First-principles data

Calculations on VNb3Se10 (#6) ((001) plane strained biaxially by +2%, remaining dimensions unchanged) with HSE03 yield a calculated band gap of 0.35 eV. With PBEsol, we obtain for Sn4CdSe5 (#87) a calculated band gap of 0.00 eV.